DFT (r2SCAN) predicts that a neutral Ti vacancy in ScTi2Al4 (I4/mmm) (28-atom cell, from the pure elements) has a formation energy of 2.48 eV.

hybrid DFT (HSE06) predicts that the (010) surface of Hg2ZnTe3 (Cc) (20.3 Å film) has a mean distance to the nearest neighbour of 2.702 Å, a distance between the film's outermost nuclei of 18.73 Å and a shortest distance between two atoms of 2.590 Å.

DFT (LDA) predicts that a neutral Si_Ge center in SnGe4SiN8 (F-43m) (28-site supercell, all Δμ = 0 relative to the elemental phases) (remark: doubtful: it includes the strain energy of another functional's geometry) has a formation energy of -2.16 eV.

DFT (r2SCAN) predicts that PtCo (P21/m) has a magnetic moment of 1.23 μB/atom. Experiment gives PtCo (tetragonal, P4/mmm) a saturation moment per atom of 1.18 μB (low temperature).

DFT (r2SCAN) gives Sb substituting for Si in HfWSi (Pnma) (1 in 8) a substitution energy of 2.24 eV.

DFT (r2SCAN) gives La4Ba2Sb3O2 (I4/mmm) a computed band gap of 0.00 eV.

SCAN+rVV10 predicts that Nb substituting for Ge (6-fold site) in CaGe2O5 (Pbam) (1 in 8) (remark: doubtful: it includes the strain energy of another functional's geometry) has a substitution energy of -2.12 eV.

MACE-MPA-0 (machine-learned potential) gives a neutral V_As center (next to 1 Ga and 3 In) in GaIn6P4As3 (Cm) (42-site supercell, all Δμ = 0 relative to the elemental phases) a formation energy of 1.82 eV.

DFT (PBEsol) predicts that Hg substituting for Al in delafossite CuAlO2 (R-3m) (1 in 7) has a net spin moment of the cell of 1 μB and a largest spin moment on one atom of 0.104 μB.

HSE03 gives BiInAg(110) surface (F-43m) (thickness t = 7.2 Å) a work function of 4.37 eV.

DFT (PBEsol) gives LaNa2SbTe3S (Pm) (remark: doubtful) an electron effective mass of 0.25 m_e.

PET-OMat-S (machine-learned potential) gives Ag substituting for Pt in MnFe2Pt2Ni (P2/m) (1 in 16) (remark: doubtful: it relaxed to a cell whose proportions differ from the given one's by over 8%) a substitution energy of 1.29 eV.